DFT results

Calculations on a surface Hf atom (bonded to 6 O, and to O of the adsorbate; 3.2 Å below the adsorbate-free surface's top heavy atom) beside intact adsorbed iPrOH on amorphous HfO₂ bearing 6.7 OH groups per square nanometer (surface coverage 0.84 nm⁻²) with HSE06 ΔSCF on r²SCAN+rVV10 geometries (remark: its lab check passed, but had no case like this; one small patch, and a learned potential made the glass; less sure for a transition metal in a compound) yield a Hf 4f7/2 relative binding energy (substrate line set to zero) of 0.30 eV.